Calculated properties

Calculations on WSi₃O₈ (C222) with PBEsol yield a mean density of states in a window of roughly ±0.4 eV centred on EF of 0.466 states/eV per atom.